DFT results

| compound | space group | system | functional | remark | result |
|---|---|---|---|---|---|
| ordered Sc₀.₁₂₅Al₀.₈₇₅N | Cm | substitutional chromium impurity at the aluminum site, alloy with ordered site occupancy, 2a crystallographic site with 4 adjacent nitrogen atoms, 1.91 Å away on average | HSE | this method missed its lab check | highest stable charge state 2 e; lower end of the stable charge-state range -2 e |
| hexagonal La₂O₃ | - | substitutional carbon impurity at the oxygen site, substitutional site 1a, first coordination shell 6 × La and 6 × O, average site-to-neighbour distance 2.94 Å | r2SCAN with HSE06 band edges | a further charge may be stable | highest stable charge state 6 e; lower end of the stable charge-state range -2 e |
| zinc-blende ZnSe | F-43m | interstitial nickel | HSE | a lower state may be missing; a further charge may be stable; a charge may not be stable; this method missed its lab check | highest stable charge state 2 e |
| zinc-blende Ge₀.₅Si₀.₅ | - | interstitial nitrogen | HSE | a lower state may be missing; this method missed its lab check | highest stable charge state 1 e; lower end of the stable charge-state range -1 e |
| ordered Ge₀.₂₅Si₀.₇₅ | P-4m2 | interstitial chromium, alloy with ordered site occupancies | r2SCAN with HSE06 band edges | a lower state may be missing; a further charge may be stable; this method missed its lab check | highest stable charge state 1 e; lower end of the stable charge-state range 0.00 e |
| ZB GaAs | - | interstitial boron | r2SCAN with HSE06 band edges | a lower state may be missing | highest stable charge state 1 e; lower end of the stable charge-state range -1 e |
| BN | F-43m | interstitial iron | HSE | a lower state may be missing; this method missed its lab check | highest stable charge state 2 e; lower end of the stable charge-state range -1 e |
| ordered Ga₀.₁₂₅Al₀.₈₇₅N | Cm | substitutional hafnium impurity at the aluminum site, ordered-alloy cell, site 4b, N coordination number 4, mean interatomic distance to these N atoms 1.89 Å | DD-RSH-CAM | a lower state may be missing; a further charge may be stable; this method missed its lab check | highest stable charge state 1 e |
| rhombohedral YOF | R-3m | interstitial ruthenium | HSE | a lower state may be missing; a charge may not be stable; the carriers may be the host's own; this method missed its lab check | highest stable charge state 5 e |
| cubic In₂O₃ | - | substitutional phosphorus impurity at the indium site, 24d site, 6-fold O coordination, mean distance 2.19 Å | r2SCAN with HSE06 band edges | a further charge may be stable | highest stable charge state 2 e; lower end of the stable charge-state range 0.00 e |
| cubic CaF₂ | - | substitutional hydrogen impurity at the fluorine site | DD-RSH-CAM | - | highest stable charge state 2 e; lower end of the stable charge-state range -2 e |
| zinc-blende CdS | F-43m | substitutional germanium impurity at the sulfur site | HSE | a further charge may be stable | highest stable charge state 4 e; lower end of the stable charge-state range -1 e |
| rutile TiO₂ | P4₂/mnm | substitutional tantalum impurity at the titanium site | r2SCAN with HSE06 band edges | a further charge may be stable; this method missed its lab check | highest stable charge state 1 e; lower end of the stable charge-state range 0.00 e |
| zinc-blende AlP | F-43m | substitutional zinc impurity at the aluminum site | r2SCAN with HSE06 band edges | a further charge may be stable; this method missed its lab check | highest stable charge state 0.00 e; lower end of the stable charge-state range -1 e |
| zinc-blende BP | F-43m | Ti on B's site | DD-RSH-CAM | a further charge may be stable; this method missed its lab check | highest stable charge state 1 e; lower end of the stable charge-state range 0.00 e |
| α-As2Te3 | C2/m | interstitial Zn | DD-RSH-CAM | a lower state may be missing; this method missed its lab check | highest stable charge state 2 e; lower end of the stable charge-state range 0.00 e |
| zinc-blende InP | F-43m | Si on P's site | HSE | a further charge may be stable; not checked against measurements | highest stable charge state 0.00 e; lower end of the stable charge-state range -1 e |
| zinc-blende InSb | F-43m | substitutional germanium impurity at the antimony site | DD-RSH-CAM | this method missed its lab check | highest stable charge state 0.00 e; lower end of the stable charge-state range -1 e |
| YAG (Y3Al5O12) | Ia-3d | interstitial P | DD-RSH-CAM | a lower state may be missing; this method missed its lab check | highest stable charge state 5 e |
| γ-InSe | - | substitutional silicon impurity at the selenium site, Wyckoff 3a site, 3-fold coordinated by In, mean neighbour distance 2.65 Å | DD-RSH-CAM | a further charge may be stable | highest stable charge state 0.00 e |
| cassiterite (SnO₂) | - | substitutional titanium impurity at the tin site | r2SCAN with HSE06 band edges | this method missed its lab check | highest stable charge state 1 e; lower end of the stable charge-state range 0.00 e |
| sphalerite ZnTe | - | interstitial hydrogen | r2SCAN+rVV10 with HSE06 band edges | - | highest stable charge state 1 e; lower end of the stable charge-state range -1 e |
| WO₃ | P2₁/c | interstitial hydrogen | DD-RSH-CAM | a lower state may be missing; this method missed its lab check | highest stable charge state 1 e; lower end of the stable charge-state range 0.00 e |
| α-Si₃N₄ | - | substitutional zinc impurity at the silicon site, substitutional on Wyckoff letter c (multiplicity 6), nitrogen coordination number 4, mean neighbour distance 1.73 Å | r2SCAN with HSE06 band edges | a further charge may be stable | highest stable charge state 0.00 e; lower end of the stable charge-state range -2 e |
| ordered Hf₀.₅Zr₀.₅O₂ | Cmmm | substitutional boron impurity at the zirconium site | r2SCAN with HSE06 band edges | this method missed its lab check | highest stable charge state 3 e; lower end of the stable charge-state range -1 e |
| cristobalite-like GeSe₂ | I-42d | substitutional arsenic impurity at the germanium site | r2SCAN+rVV10 with HSE06 band edges | this method missed its lab check | highest stable charge state 1 e; lower end of the stable charge-state range -1 e |
| 2H-MoSe₂ | - | substitutional carbon impurity at the molybdenum site | r2SCAN+rVV10 with HSE06 band edges | - | highest stable charge state 1 e |
| t-HfO₂ | - | substitutional calcium impurity at the hafnium site | r2SCAN with HSE06 band edges | a further charge may be stable | highest stable charge state 0.00 e; lower end of the stable charge-state range -2 e |
| molybdenite (MoS₂) | P6₃/mmc | interstitial fluorine | HSE | a lower state may be missing; this method missed its lab check | highest stable charge state 1 e; lower end of the stable charge-state range -1 e |
| wurtzite AlN | P6₃mc | interstitial chromium | HSE | a lower state may be missing; this method missed its lab check | highest stable charge state 3 e; lower end of the stable charge-state range 0.00 e |
| B4 ZnO | - | substitutional tin impurity at the zinc site | HSE | a further charge may be stable | highest stable charge state 2 e; lower end of the stable charge-state range 0.00 e |
| cubic SrTiO₃ | - | substitutional gallium impurity at the strontium site | r2SCAN with HSE06 band edges | this method missed its lab check | highest stable charge state 1 e; lower end of the stable charge-state range -1 e |